First-principles data

When a (001)-oriented TlBeBr3 surface [C2/m, monoclinic] (thickness t = 21.7 Å) is calculated with GAM (remark: doubtful: it includes the strain energy of another functional's geometry), the surface formation energy is 0.05 J m⁻².
When a (100)-oriented InPd2BaGe surface [P4/nmm, tetragonal] (thickness t = 9.0 Å) is calculated with DFT (PBEsol), the surface formation energy is 0.84 J m⁻².
We ran rMS-RPBEl on a (100)-oriented ordered CdS0.5Se0.5 surface [Pmmn, orthorhombic] (thickness t = 3.9 Å) (remark: doubtful: it includes the strain energy of another functional's geometry) and found that its surface formation energy is 0.24 J m⁻².
When a (001)-oriented ordered Ga0.2Al0.8N surface [Immm, orthorhombic] (thickness t = 14.4 Å) is calculated with LAK (remark: doubtful: it includes the strain energy of another functional's geometry), the surface formation energy is 3.30 J m⁻².
We ran HISS on a (11-20)-oriented AlPd4YMg2 surface [R-3m, rhombohedral] (thickness t = 6.8 Å) (remark: doubtful: it includes the strain energy of another functional's geometry) and found that its surface formation energy is 1.13 J m⁻².
We ran EAM (force field) on a (10-10)-oriented Cu3Co2Ti3 surface [P-62m, hexagonal] (thickness t = 11.2 Å) and found that its surface formation energy is 1.69 J m⁻².
When a (100)-oriented Sn4In2NiSc2 surface [Cmmm, orthorhombic] (thickness t = 6.3 Å) is calculated with HSE06 hybrid DFT (remark: doubtful: it includes the strain energy of another functional's geometry), the surface formation energy is 0.97 J m⁻².
We ran r2SCAN meta-GGA on a (101)-oriented trirutile-type Li2GeF6 surface (thickness t = 8.1 Å) and found that its surface formation energy is 0.35 J m⁻².
When a (001)-oriented MnMgF4 surface [C2/c, monoclinic] (thickness t = 3.6 Å) is calculated with HISS (remark: doubtful: it includes the strain energy of another functional's geometry), the surface formation energy is 0.51 J m⁻².
When a (100)-oriented LuHOSe surface [P2_1/m, monoclinic] (thickness t = 5.1 Å) is calculated with r2SCAN meta-GGA, the surface formation energy is 0.53 J m⁻².
We ran r2SCAN-L on a (001)-oriented B-Ta2O5 surface (thickness t = 10.7 Å) (remark: doubtful: it includes the strain energy of another functional's geometry) and found that its surface formation energy is 1.75 J m⁻².
We ran r2SCAN meta-GGA on the (110) surface of Pd8Si2S [C2/m] (3.8 Å film) and found that its surface formation energy is 1.40 J m⁻².
We ran r2SCAN meta-GGA on a (100)-oriented Al2ZnSc2 surface [P4/mbm, tetragonal] (thickness t = 6.5 Å) and found that its surface formation energy is 1.53 J m⁻².
When a (100)-oriented AlCu3Pt4 surface [C2/m, monoclinic] (thickness t = 9.9 Å) is calculated with DFT (PBEsol), the surface formation energy is 2.10 J m⁻².
We ran SevenNet-0 (machine-learned potential) on a (11-20)-oriented CuAcF6 surface [R-3m, rhombohedral] (thickness t = 7.1 Å) and found that its surface formation energy is 0.24 J m⁻².
We ran r2SCAN meta-GGA on a (001)-oriented IrBa2O4 surface [I4/mmm, tetragonal] (thickness t = 19.8 Å) and found that its surface formation energy is 0.49 J m⁻².
We ran EAM (force field) on a (10-11)-oriented Pd4Mo surface [R-3m, rhombohedral] (thickness t = 7.1 Å) and found that its surface formation energy is 1.75 J m⁻².
We ran r2SCAN meta-GGA on the (001) surface of Bi2Te2Se [P21/m] (11.9 Å film) and found that its surface formation energy is 0.34 J m⁻².
When the (110) surface of Ni2Ge3O8 [C2/m] (14.6 Å film) is calculated with vdW-DF2 (remark: doubtful: it includes the strain energy of another functional's geometry), the surface formation energy is 1.15 J m⁻².
We ran optB88-vdW on a (110)-oriented CuNiYLa surface [F-43m, cubic] (thickness t = 7.3 Å) (remark: doubtful: it includes the strain energy of another functional's geometry) and found that its surface formation energy is 1.19 J m⁻².
When the (11-20) surface of Zr4GaSnC2 [P-6m2] (6.6 Å film) is calculated with r2SCAN meta-GGA, the surface formation energy is 1.99 J m⁻².
When the (110) surface of Rb2Pt3S4 [Fmmm] (11.0 Å film) is calculated with r2SCAN+rVV10, the surface formation energy is 1.08 J m⁻².
When a (100)-oriented GaPd2Mn surface [I4/mmm, tetragonal] (thickness t = 5.9 Å) is calculated with DFT (PBEsol), the surface formation energy is 1.70 J m⁻².
When a (11-20)-oriented SrCsBr3 surface [R-3, rhombohedral] (thickness t = 8.1 Å) is calculated with DFT (PBEsol), the surface formation energy is 0.16 J m⁻².